{"compound": "B2 Co1 Mo2", "space_group": "Immm, orthorhombic", "method": "DFT (r2SCAN)", "remark": "not checked against measurements", "specific Sharvin conductance, (001) plane [×10¹⁵ S/m²]": 0.582, "specific Sharvin conductance, (100) plane [×10¹⁵ S/m²]": 0.725, "specific Sharvin conductance, (010) plane [×10¹⁵ S/m²]": 0.815, "specific Sharvin conductance, (110) plane [×10¹⁵ S/m²]": 0.748, "specific Sharvin conductance, (101) plane [×10¹⁵ S/m²]": 0.708, "specific Sharvin conductance, (011) plane [×10¹⁵ S/m²]": 0.759}
{"compound": "gas-phase reaction InH2(OSiMe3) → InH + SiMe3(OH)", "method": "ωB97M-V//PBE0-D3(BJ)", "remark": "not checked against measurements", "ΔH^‡(298 K), single step [kJ mol⁻¹]": 192.4, "one-step free-energy barrier, ΔG‡, at T = 298 K and p = 1 bar [kJ mol⁻¹]": 190, "one-step free-energy barrier, ΔG‡, at T = 500 K and p = 1 bar [kJ mol⁻¹]": 188, "one-step free-energy barrier, ΔG‡, at T = 700 K and p = 1 bar [kJ mol⁻¹]": 187}
{"compound": "amorphous In-Ga-Zn-O (In:Ga:Zn = 1:3:6)", "system": "O atom (bonded to 1 In, 1 Ga and 1 Zn; 2.84 Å from the defect) at an O vacancy holding two H (charge +2; as one H on metal and a hydroxyl; the missing O was bonded to 1 Ga and 3 Zn; nearest metals Ga at 1.8 Å, Zn at 2.1 Å, Zn at 2.3 Å, Zn at 2.8 Å and Zn at 3.3 Å)", "method": "DFT (r2SCAN)", "remark": "such values missed their lab check; a learned potential made the glass; the structure isn't a minimum in HSE06", "C_Q(¹⁷O) [MHz]": 5.43, "EFG asymmetry parameter η": 0.65}
{"compound": "gas-phase reaction Si(nBu)(NMe2)3 → SiH(NMe2)3 + C4H8", "system": "C4H8: 1-butene", "method": "ωB97M(2)//PBE0-D3(BJ)", "remark": "not checked against measurements", "ΔH^‡(298 K), single step [kJ mol⁻¹]": 339.2}
{"compound": "wurtzite AlN", "space_group": "P63mc", "system": "interstitial H, charge +1", "method": "hybrid DFT (HSE06)", "remark": "rough, as an atom is too loosely held to be harmonic", "H–N stretching force constant for the nearest N atom [eV/Å²]": 41.9, "H–Al stretching force constant for the nearest Al atom [eV/Å²]": 2.1, "H–Al stretching force constant for the 2nd to 4th nearest Al atoms [eV/Å²]": 1.4}
{"compound": "the reaction W(CH3)F5* + H* → WF5* + CH4* on W(110)", "method": "harmonic transition-state theory on RPBE//rev-vdW-DF2", "remark": "only an estimate, as no saddle converged", "log10 k_fwd (s⁻¹ per site, unit coverages) at 200 °C": 13.0, "log10 k_fwd (s⁻¹ per site, unit coverages) at 300 °C": 13.1, "log10 k_fwd (s⁻¹ per site, unit coverages) at 400 °C": 13.1, "log10 of the site-normalized backward rate constant in s⁻¹ at unit coverages, 300 °C": -0.2}
{"compound": "gaseous WFCl⁻", "system": "quartet, anion of: chlorofluorotungsten", "method": "r2SCAN-D4//ωB97X-D3(BJ)", "remark": "the doublet is spin-contaminated, so the true gap may differ much; a ground state's spin is unsure", "electronic energy difference E(doublet) − E(quartet) [eV]": 0.15}
{"compound": "reaction CH₃C(O)C(CH)CH₂* + O* → CH₂C(CH)C(CH₂)O* + OH* on the Ru(101̄1) surface", "method": "optB88-vdW//rev-vdW-DF2", "remark": "not checked against measurements", "reaction energy for separately adsorbed reactants and products [eV]": 0.39}